DFT results

| Crystal | Symmetry | Theory | Remark | Result | experiment |
|---|---|---|---|---|---|
| Sr3Rh2Si3O12 | Ia-3d | r2SCAN | - | average volume per atom 12 Å3/atom | - |
| cadmium manganite | I4$_1$/amd | r²SCAN+U | - | average volume per atom 12 Å3/atom | - |
| Rb$_2$Te$_2$ | P2/m | an optimally tuned hybrid with spin-orbit coupling | - | calculated E$_{gap}$ 1.9 eV | - |
| Na$_2$NiP$_2$ | Cmcm | r2SCAN | - | average volume per atom 19 Å3/atom | - |
| TlMn$_2$F$_6$ | I-4m2 | r²SCAN+U | - | net magnetization 1.0 μB per atom | - |
| MnPtGe | P6$_3$/mmc | r2SCAN | - | calculated E$_{gap}$ 0.0 eV | - |
| sodium nitrite | Imm2 | PBE | - | calculated density 2.04 g/cc; E$_{compound}$ − E$_{competing}$ phases 10 meV atom⁻¹; E$_{coh}$ per atom 4.03 eV atom⁻¹ | density 2.168 g/cm³ (β, 298 K) |
| Rb$_2$Co$_2$O$_5$ | C2/m | r²SCAN+U | - | average volume per atom 15 Å3/atom | - |
| Mn2O3 | Im-3 | r2SCAN | - | E$_{compound}$ − E$_{competing}$ phases 61 meV atom⁻¹; DOS(E$_F$) 0.13 per eV per atom | - |
| Ca$_2$Zr$_5$O$_{12}$ | P-1 | HSE06 | - | calculated minimum direct band gap 5.68 eV | - |
| Ti$_2$Mo$_2$N$_3$ | R-3m | r2SCAN | - | average volume per atom 11 Å3/atom | - |
| Ba$_3$CuBeO$_5$ | P2$_1$/m | r2SCAN | the magnetic order is undecided | max. atomic moment 0.56 Bohr magnetons; magnetic polarization J 0.06 T; energetic preference for ferromagnetism over the lowest-lying alternative ordering 0.0 meV per magnetic atom | - |
| cerium(III) vanadium(III) oxide | Pnma | PBE | - | calculated density 6.62 g/cc; E$_{compound}$ − E$_{competing}$ phases -1 meV atom⁻¹; E$_{coh}$ per atom 6.69 eV atom⁻¹; DOS(E$_F$) 0.75 per eV per atom | density 6.69 g/cm³ (perovskite, from unit-cell volume) |
| ThIr$_2$Ge$_2$ | I4/mmm | r2SCAN | - | average volume per atom 18 Å3/atom | - |
| ZnMn$_2$O$_3$ | I-4m2 | r2SCAN | - | max. atomic moment 3.87 Bohr magnetons; magnetic polarization J 0.00 T; energetic preference for ferromagnetism over the lowest-lying alternative ordering -220.9 meV per magnetic atom | - |
| sodium hexachloroniobate(V) | P312 | r²SCAN+rVV10 | - | ΔE$_f$ -1.7 eV atom⁻¹ | - |